Computed values

tetragonal CaSnSb2 (I-42d) by PET-OMAD-S (machine-learned potential) → formation energy -0.28 eV/atom
rhombohedral TaNbRuCo3 (R3m) by TPSS (remark: doubtful: it includes the strain energy of another functional's geometry) → formation energy -0.14 eV/atom
tetragonal Fe5GaPb2 (I4/mmm) by PET-OMat-S (machine-learned potential) → formation energy 0.44 eV/atom
tetragonal ordered AlAs0.8P0.2 (I-4) by HSE06 → formation energy -0.66 eV/atom
trigonal Ga6Al2Se5S3 (P3m1) by r2SCAN+D3(BJ) → formation energy -0.77 eV/atom
hexagonal V4ZnSnC2 (P-6m2) by r2SCAN → formation energy -0.40 eV/atom
tetragonal SnGeSi4N8 (I-4) by rSCAN → formation energy -0.79 eV/atom
Hf3Pd (Pm-3n) by LDA → formation energy -0.31 eV/atom
orthorhombic Y2Co3RhB4C2 (C222) by r2SCAN → formation energy -0.51 eV/atom
Gd2S3-type Y2O3 (Pnma) by PBEsol → formation energy -3.61 eV/atom; vs experimental value: Y2O3 (C-type, Ia-3): formation enthalpy -1878.2 kJ/mol, or -3.8932 eV/atom (298 K)
Ca4SnGeSe6 (C2/m) by revTPSS (remark: doubtful: it includes the strain energy of another functional's geometry) → formation energy -1.53 eV/atom
WMo3S2Se6 (P-6m2) by r2SCAN+D3(BJ) → formation energy -0.79 eV/atom
tetragonal Ir2SnB2 (I4/mmm) by LDA (remark: doubtful: it includes the strain energy of another functional's geometry) → formation energy -0.10 eV/atom
orthorhombic TaRhCoPt (Pmmm) by PBEsol → formation energy -0.56 eV/atom
NiAs-type PtSn by r2SCAN → formation energy -0.61 eV/atom; vs experimental value: formation enthalpy -117 kJ/mol (NiAs type, 298 K)
trigonal Rh2Al2Si (P-3m1) by RPA@PBEsol (remark: doubtful: it includes the strain energy of another functional's geometry) → formation energy -0.77 eV/atom
Mg3MnO4 (Cmmm) by LDA (remark: doubtful: it includes the strain energy of another functional's geometry) → formation energy -2.62 eV/atom
cubic NbCo2Si (Fm-3m) by MACE-MPA-0 (machine-learned potential) → formation energy -0.35 eV/atom
rhombohedral magnesium hexafluorostannate (R-3) by LDA (remark: doubtful: it includes the strain energy of another functional's geometry) → formation energy -3.08 eV/atom
tetragonal In4GaN4As (I-4m2) by vdW-DF-cx (remark: doubtful: it includes the strain energy of another functional's geometry) → formation energy -0.14 eV/atom
orthorhombic TlKS (Pnma) by r2SCAN → formation energy -0.88 eV/atom
MgSnS2 (Pmmm) by LDA (remark: doubtful: it includes the strain energy of another functional's geometry) → formation energy -0.93 eV/atom
cubic Ag9NTe3 (Pm-3m) by PET-MAD-S 1.6 (machine-learned potential) → formation energy 0.25 eV/atom
rhombohedral In2Al5As6Bi (R3m) by MACE-MPA-0 (machine-learned potential) → formation energy -0.30 eV/atom